| Crystal | Space group | Case | Theory | Work function [eV] |
|---|---|---|---|---|
| (100) Sc₂Mg₂AgAu₂Zn surface | P4̄m2, #115 | outermost layer ScMgAgAu, subsurface ScMgAuZn | r2SCAN | 3.84 |